Task: estimate the HSE06 (relaxed in HSE06) + transition-state theory with r2SCAN prefactors result for an O vacancy in amorphous In-Ga-Zn oxide (In:Ga:Zn = 1:3:6) (mean over samples) (remark: a learned potential made the glass; not checked against measurements).
Answer: trap-limited defect diffusivity at 100 °C as log10(D in cm²/s), EF at the CBM, trapping in charge state 0 -24.2, trap-limited defect diffusivity at 200 °C as log10(D in cm²/s), EF at the CBM, trapping in charge state 0 -19.3, trap-limited defect diffusivity at 300 °C as log10(D in cm²/s), EF at the CBM, trapping in charge state 0 -16.1 and trap-limited defect diffusivity at 400 °C as log10(D in cm²/s), EF at the CBM, trapping in charge state 0 -13.9

Task: estimate the HSE06 (relaxed in HSE06) + transition-state theory with r2SCAN prefactors result for V_O in a-InGaZnO4 (cooling rate 270 K/ps) (168-atom sample no. 1) (remark: a learned potential made the glass; not checked against measurements; the highest saddle's energy is only estimated; corrected for the glass's own relaxation).
Answer: log10 of the defect diffusivity in cm²/s, charge +2, 100 °C -21.9, log10 of the defect diffusivity in cm²/s, charge +2, 200 °C -17.3, log10 of the defect diffusivity in cm²/s, charge +2, 300 °C -14.3 and log10 of the defect diffusivity in cm²/s, charge +2, 400 °C -12.3